Within DFT-HSE06, the (10-11) surface of Ta2W3 [R-3m] (15.0 Å film) is found to have a theoretical energy band gap of 0.00 eV. The (100) surface of Pb2SeTe [Pmn21] (9.1 Å film) was studied in DFT-PBEsol, where its ionization potential (IP) equals 4.65 eV. A Si_{P} center in Al2PAs [C2/m] (1-in-12 replacement) was studied in DFT (LDA), where its D(E) averaged from about 0.4 eV below to about 0.4 eV above EF equals 0.255 states/eV per atom. Zn4STe2Se [Pm] was studied in LC-ωPBE, where its median energy of optical excitations equals 10.73 eV. Within DFT-r2SCAN, a Fe_{Ti} center (12-fold site) in Ti5Se4 [I4/m] (1-in-15 replacement) is found to have a D(E) averaged from about 0.4 eV below to about 0.4 eV above EF of 0.668 states/eV per atom, a DOS spin polarization near EF of -1.25 %, a total spin magnetic moment of the cell of 1.717 Bohr magnetons and a maximum atom-resolved spin moment of 2.646 Bohr magnetons. Within DFT-HSE06, the Co2Si (110) surface [Pnma] (slab thickness = 5.8 Å) is found to have a magnetic moment per atom of 1.00 μB per atom. Sr3GeN3 [R-3] was studied in DFT-HSE06, where its theoretical highest occupied to lowest unoccupied eigenvalue gap equals 0.791 eV. A Zn_{Ag} center in AuAgS2 [P-1] (1-in-9 replacement) was studied in DFT-HSE06 (remark: doubtful: a missing or small moment may come from starting with too little spin, or none), where its theoretical highest occupied to lowest unoccupied eigenvalue gap equals 0.000 eV.